* loss of one F atom from adsorbed BF2 to the Mo(111) surface, leaving BF* and F*: optB88-vdW//rev-vdW-DF2 (remark: not checked against measurements) surface reaction energy ΔE, each adsorbate in its own cell -0.32 eV
* bare Ru(0001) slab, reaction RuO4 → RuO3* + O* at a full inhibitor layer of benzenethiol (bound by PhSH → C6H5* + S* + ½ H2; 1.9 per nm²), 1.57 nm² surface unit cell: r²SCAN+rVV10 (remark: not checked against measurements; other bonds change too) adsorbed-product state energy with respect to the isolated reactants -4.76 eV